{"formula": "amorphous In-Ga-Zn-O (In:Ga:Zn = 1:4:1)", "case": "Ga atom (bonded to 4 O at 1.82 to 1.89 Å), sample 5, generated by quenching, no defect introduced", "xc": "r2SCAN with semicore states", "remark": "such values missed their lab check; a learned potential made the glass", "quadrupole coupling C_Q of ⁷¹Ga [MHz]": -16.8}
{"formula": "Ga-Zn-O in the amorphous phase (Ga:Zn at. ratio 2:1)", "case": "Ga atom (bonded to 4 O at 1.81 to 1.96 Å) (the higher in coupling of 2 such), sample 4, generated by quenching, no defect introduced", "xc": "LAK on r2SCAN geometries", "remark": "such values missed their lab check; a learned potential made the glass", "quadrupole coupling C_Q of ⁷¹Ga [MHz]": 25.7}
{"formula": "amorphous In-Ga oxide (In:Ga = 1:5)", "case": "Ga atom (bonded to 4 O; to 5 O without the defect; 3.70 Å from the defect) at an O vacancy (charge 0; the missing O was bonded to 1 In and 2 Ga; nearest metals Ga at 1.3 Å, Ga at 1.4 Å, In at 2.6 Å, Ga at 3.3 Å and In at 3.7 Å)", "xc": "LAK on r2SCAN geometries", "remark": "such values missed their lab check; a learned potential made the glass; the sign means little, as η is near 1", "quadrupole coupling C_Q of ⁷¹Ga [MHz]": -16.3}
{"formula": "In-Ga-O in the amorphous phase (In:Ga at. ratio 1:2)", "case": "Ga atom (bonded to 4 O; 3.14 Å from the defect) at an O vacancy (charge 0; the missing O was bonded to 1 In and 2 Ga; nearest metals In at 1.7 Å, Ga at 1.8 Å, Ga at 2.8 Å, Ga at 3.1 Å and In at 3.3 Å)", "xc": "LAK on r2SCAN geometries", "remark": "such values missed their lab check; a learned potential made the glass; includes a lasting rearrangement of the glass", "quadrupole coupling C_Q of ⁷¹Ga [MHz]": 13.4}
{"formula": "amorphous Ga-Zn oxide (Ga:Zn = 5:1)", "case": "Ga atom (with a share of the trapped electrons; neighbours O at 1.90, 1.91, 1.94 and 2.24 Å; nearest metal Ga at 2.76 Å; 1.72 Å from the defect) at an O vacancy with one H 2.4 Å away (charge -1; as H on metal; the missing O was bonded to 3 Ga; the metals nearest to the vacant site are Ga at 1.5 Å, Ga at 1.7 Å, Ga at 2.1 Å, Ga at 3.1 Å and Zn at 3.4 Å)", "xc": "LAK on r2SCAN geometries", "remark": "such values missed their lab check; a learned potential made the glass; metals trap two of the electrons; the sign means little, as η is near 1", "quadrupole coupling C_Q of ⁷¹Ga [MHz]": 18.4, "field-gradient asymmetry η": 0.93}
{"formula": "In-Ga-O in the amorphous phase (In:Ga at. ratio 1:1)", "case": "Ga atom (bonded to 5 O; 2.90 Å from the defect) at interstitial H (charge -1; as H on metal; nearest metals Ga at 1.5 Å, Ga at 1.7 Å, Ga at 2.9 Å, In at 3.0 Å and In at 3.3 Å)", "xc": "r²SCAN", "remark": "such values missed their lab check; a learned potential made the glass; usually not the lowest form at this charge", "quadrupole coupling C_Q of ⁷¹Ga [MHz]": -11.6, "field-gradient asymmetry η": 0.52}
{"formula": "amorphous In-Ga-Zn-O (In:Ga:Zn = 2:3:1)", "case": "Ga atom (bonded to 4 O; to 5 O without the defect; 3.87 Å from the defect) at an O vacancy (charge 0; the missing O was bonded to 2 In and 2 Ga; nearest metals In at 1.9 Å, Ga at 1.9 Å, Ga at 2.4 Å, In at 2.4 Å and In at 3.6 Å)", "xc": "LAK on r2SCAN geometries", "remark": "such values missed their lab check; a learned potential made the glass", "quadrupole coupling C_Q of ⁷¹Ga [MHz]": 28.6}
{"formula": "amorphous Ga2O3", "case": "Ga atom (bonded to 4 O at 1.83 to 1.89 Å), defect-free, quenched sample 5", "xc": "r2SCAN with semicore states", "remark": "such values missed their lab check; a learned potential made the glass; the sign means little, as η is near 1", "quadrupole coupling C_Q of ⁷¹Ga [MHz]": 16.3}
{"formula": "In-Ga-O in the amorphous phase (In:Ga at. ratio 2:1)", "case": "Ga atom (bonded to 5 O; 3.61 Å from the defect) at interstitial H (charge -1; as a hydroxyl; nearest metals Ga at 2.4 Å, In at 2.7 Å, In at 2.8 Å, Ga at 2.8 Å and In at 3.0 Å)", "xc": "HSE06 on r2SCAN geometries", "remark": "such values missed their lab check; a learned potential made the glass; it may ionize in a larger cell; metals trap two of the electrons, and in HSE06 such forms are almost never as stable as charge +1; the sign means little, as η is near 1", "quadrupole coupling C_Q of ⁷¹Ga [MHz]": 14.0}
{"formula": "Ga-Zn-O in the amorphous phase (Ga:Zn at. ratio 1:2)", "case": "Ga atom (bonded to 3 O and 1 H; to 4 O without the defect; 1.74 Å from the defect) at an O vacancy holding one H (charge +1; as H on metal; the missing O was bonded to 3 Ga; nearest metals Ga at 1.8 Å, Ga at 1.9 Å, Ga at 2.5 Å, Zn at 3.4 Å and Zn at 3.6 Å)", "xc": "r²SCAN", "remark": "such values missed their lab check; a learned potential made the glass; includes a lasting rearrangement of the glass", "quadrupole coupling C_Q of ⁷¹Ga [MHz]": 31.5, "field-gradient asymmetry η": 0.35}